Formula; Space group; Case; Theory; Remark; Result
LaRh2Ga3; P6/mmm; -; r2SCAN meta-GGA; -; "density 8.59 g cm⁻³; cohesive energy of the solid 4.68 eV per atom; density of states at the Fermi level 0.55 per eV per atom"
Li13N3S2; Amm2, No. 38; -; r²SCAN+rVV10; -; magnetic moment 0.00 Bohr magnetons per atom
LaEu2Pt7B2; R-3m, No. 166; -; r2SCAN meta-GGA; -; "largest site-resolved magnetic moment 6.81 μ_B; μ_0M 0.00 T; magnitude of the spin polarization at the Fermi level 0.0 %; magnetic energy difference ΔE = E_other − E_FM (lowest-energy other order) -1 meV per magnetic atom"
niobium oxide dibromide; P-1, No. 2; -; HSE06 hybrid DFT; -; computed energy band gap 1.73 eV
MnRuO4; I41/a; -; a study of an altermagnet's splitting in HSE06 (with r²SCAN+U's k-mesh correction); from a coarse k-mesh; mean altermagnetic spin-splitting energy calculated with the HSE06 hybrid functional 0.102 eV
MnBO3; C2/c, No. 15; -; r²SCAN+U; -; "largest site-resolved magnetic moment 3.42 μ_B; μ_0M 1.02 T; magnetic energy difference ΔE = E_other − E_FM (lowest-energy other order) 8 meV per magnetic atom"
Mn2Ir3; I4/mmm; -; r2SCAN meta-GGA; -; magnetic moment 0.00 Bohr magnetons per atom
RbNbS2; P63/mmc; -; r2SCAN meta-GGA; -; formation energy per atom -1.34 eV per atom
LuPaOs2; Fm-3m, No. 225; no spin; r2SCAN meta-GGA; -; computed energy band gap 0.00 eV
NiCu3Sb2; P-4m2, No. 115; -; r2SCAN meta-GGA; -; computed energy band gap 0.00 eV
Ca4BiBr5; C2/m, No. 12; -; r2SCAN meta-GGA; -; r2SCAN-calculated ε_inf 4.06
Tl2PdCl6; Fm-3m, No. 225; -; GGA-PBE; -; formation energy per atom -0.77 eV per atom